| Formula | Symmetry | Case | Functional | E_ads(H) from RPBE [eV] |
|---|---|---|---|---|
| CaBi2Se4 | R-3m | (0001) surface | RPBE | 1.38 |
| Nd-Mg-Ag compound NdMg₂Ag | Fm3̄m, No. 225 | - | RPBE | -0.677 |